Zn-for-Cu substitution at the Σ5 (310)[001] STGB of θ-CuAl2, one solute atom per 0.91 nm²; DFT-PBEsol (remark: not checked against measurements); lowest segregation energy, referenced to a substitutional site in bulk CuAl2 (negative values favour segregation) 0.00 eV